Within r2SCAN meta-GGA, a near-interface interstitial O atom in the Al2O3-on-Al0.25Ga0.75N(0001) stack (5.9 Å into the Al0.25Ga0.75N from interface 1, the Ga face, (0001), of Al0.25Ga0.75N against Al2O3, bonded to 1 Al + 3 Ga at charge +2, bonded to 1 Al + 2 Ga at charge -2, Fermi level at the VBM of Al0.25Ga0.75N, against O2 molecules) (remark: one site in one model; not checked against measurements) is found to have an E_form(q = 0) of 1.28 eV and an E_form(q = -1) of 4.02 eV.